First-principles data

Compound  Space group  Functional  E_form [eV atom⁻¹]
Nb2MoN3  P-6m2  PBEsol  -1.01
Cu3Au-type Ag3Au  -  PET-OMAD-S (machine-learned potential)  -0.04